RuOF4 + BCl3 → RuOClF3 + BCl2F (gas-phase ligand exchange) was studied in ωB97X-D3(BJ), where its length of the new ruthenium–chlorine bond in the first reaction product equals 2.20 Å, its Mayer bond order of the first product's new ruthenium–chlorine bond equals 1.06, its first product's Hirshfeld charge on ruthenium equals 0.91 e, its length of the newly formed B–F bond in the second product equals 1.32 Å, its MBO of the newly formed B–F bond in product 2 equals 1.27 and its Hirshfeld charge at the B center of the second product equals 0.25 e.